Computed values

Task: estimate the HSE06 ΔSCF on r²SCAN geometries result for an O atom (neighbours Zn at 1.90 Å (which has 4 O), Zn at 1.97 Å (5 O), In at 2.11 Å (6 O), Zn at 2.26 Å (5 O)) in InGaZnO₄ in the amorphous state (defect-free, melt-quenched sample 3) (remark: not checked against measurements; a learned potential made the glass).
Answer: ΔBE(O 1s) relative to the O mean in the defect-free film -0.81 eV

Q: What does HSE06 give for As on Si's site next to As on Si's site in diamond cubic Si (space group Fd-3m) (in its lowest form at each charge) (remark: the pair may not be bound)?
A: The diagonal component of the isotropic elastic dipole tensor, P_11 = P_22 = P_33 (charge state +2, E_F at VBM, positive for lattice expansion) is 3.4 eV.